Computed values

NiV2O6 (Amm2), (010)-oriented surface, 10.7 Å film
functional: r2SCAN+rVV10
VBM depth below vacuum: 7.54 eV

CaCu2GeSe4 (I-42m), (100)-oriented surface, 6.1 Å film
functional: HSE12s
VBM depth below vacuum: 5.63 eV

BiMnO3 (Pnma), (001) surface, 5.4 Å film
functional: r²SCAN
VBM depth below vacuum: 4.22 eV

fluorite-type UN2, (111)-oriented surface, 15.1 Å film
functional: HSE
VBM depth below vacuum: 5.94 eV

GaAlAsSb (Pmc21), (010) surface, 7.2 Å film
functional: HSE
VBM depth below vacuum: 5.00 eV

Ag2BrI (P63mc), sheet, 2 layers
functional: LDA
remark: doubtful
VBM depth below vacuum: 6.24 eV

In2Ga2BAs5 (Cm), (010)-oriented surface, 4.0 Å film
functional: GGA-PBEsol
VBM depth below vacuum: 5.21 eV

InAl2NP2 (Imm2), (100) surface, 9.4 Å film
functional: GGA-PBEsol
VBM depth below vacuum: 5.54 eV

GeBiSbTe4, sheet
functional: LAK
VBM depth below vacuum: 4.95 eV

BeZn3S2Se2 (R3m), (11-20)-oriented surface, 5.7 Å film
functional: HSE03
VBM depth below vacuum: 6.49 eV

LiInSe2 (R-3m), (11-20) surface, 11.7 Å film
functional: r2SCAN+rVV10
VBM depth below vacuum: 5.61 eV

Rb4GaI5 (I4), (110)-oriented surface, 15.9 Å film
functional: MS-PBEl
VBM depth below vacuum: 4.63 eV